Calculated properties

- rutile GeO2 (P42/mnm) with a 2.08% Ta fraction on the Ge sublattice (7.5×10²⁰ cm⁻³), periodic charge-neutral doping, pristine r2SCAN lattice constants, SOC not included: LAK on r2SCAN geometries (remark: not checked against measurements; dopant states pin the Fermi level, so the carrier count is an estimate) centroid of the lowest minority-spin Ta d-derived conduction-band level above the VBM 5.13 eV, onset of the lowest minority-spin Ta d-derived states in the conduction band above the VBM 4.98 eV, top of the lowest spin-minority Ta d-derived band in the CB, measured from the VBM 5.37 eV, percent occupancy of the lowest minority-spin Ta d resonant level in the conduction band 0.0 %, share on Ta of the lowest minority-spin Ta d level in the conduction band 49 %